Computed values

compound & space group & system & functional & result \\
\hline
monoclinic Zn₃AsI₃ & Pm & - & r2SCAN & static permittivity 9.1 \\
L12 Ni₃Fe & Pm3̄m & - & HSE06 & lowest optical phonon at the zone centre (negative if imaginary) 213.0 cm⁻¹ \\
monoclinic Pb₃ZnSTe₂Se & Pm & - & PET-OMAD-S (machine-learned potential) & shear modulus (Hill average) 12.86 GPa; Young's modulus (Hill average) 33.65 GPa; highest zone-centre vibration of the computed cell 215.9 cm⁻¹; energy of mixing from Pb3ZnSTe3 and Pb3ZnSSe3 in the Amm2 structure 12.43 meV/atom; Poisson's ratio (Hill average) 0.308; longitudinal speed of sound in a polycrystal 2.513 km/s \\
CuIn3P2Se2 & P-4m2 & - & r²SCAN+rVV10 & energy of formation -0.44 eV/atom \\
hexagonal Rh (rhodium) & P6₃/mmc & - & r²SCAN+SOC & density of states within about 0.2 eV of the Fermi level 1.433 states/eV per atom; mean Fermi velocity 4.189 10⁵ m/s \\
GeHfO3 & P21/m & - & PBEsol & lowest optical phonon at the zone centre (negative if imaginary) 73.26 cm⁻¹; mean electronic relative permittivity 5.368; mean lattice thermal conductivity at 300 K 4.440 W/(m K); mean lattice thermal conductivity at 300 K with a single isotope of each element 4.452 W/(m K); long-wavelength refractive index (mean over directions) 2.317 \\
trigonal CdZn₃S₃Te & P3m1 & - & Stillinger-Weber (force field) & volume 23.3 Å³/atom \\
ScGe & Cmcm & +1.6% biaxial strain in the (001) plane, other dimensions held & PBEsol & lowest optical phonon at the zone centre (negative if imaginary) 108.0 cm⁻¹ \\
monoclinic TeCl₃ & Cm & - & r²SCAN+D3(BJ) & volume 30.0 Å³/atom \\
2-manganese tetraphosphide & - & - & HSE06 & energy of formation -0.15 eV/atom \\
orthorhombic BaCdAg₂Zn & F222 & - & SevenNet-l3i5 (machine-learned potential) & energy of formation -0.21 eV/atom \\
Mg2CdZn2S5 & I-4m2 & - & LDA & lowest optical phonon at the zone centre (negative if imaginary) 41.37 cm⁻¹ \\